| Compound | Case | Theory | Remark | Result |
|---|---|---|---|---|
| free pair of neutral vanadium and zinc atoms | spin treatment: unrestricted, state: lowest found | scalar-relativistic r²SCAN | - | 2M_S at R = 2 Å 5; 2M_S at R = 2.2 Å 5; 2M_S at R = 2.4 Å 5 |
| amorphous Ga-Zn oxide (Ga:Zn = 1:1) | Zn atom (bonded to 5 O; 3.09 Å from the defect) at an O vacancy holding one H (charge +1; as H on metal; the missing O was bonded to 3 Ga; nearest metals Ga at 1.7 Å, Ga at 2.0 Å, Ga at 2.7 Å, Zn at 3.2 Å and Zn at 3.2 Å) | HSE06 on r²SCAN geometries | such values missed their lab check; a learned potential made the glass | nuclear quadrupole coupling constant C_Q of ⁶⁷Zn 13.5 MHz |